formula, system, method, smallest bond length between O of the adsorbate and Ru of the surface [Å], smallest bond length between C of the adsorbate and Ru of the surface [Å], longest O-C bond length in the adsorbate [Å], adsorbate O–H bond length [Å]
COOH on acac-precovered Ru(0001) (2.5 acac/nm²), "1.59 nm² cell, acac: acetylacetonate", rev-vdW-DF2, 2.20, 2.03, 1.33, 1.00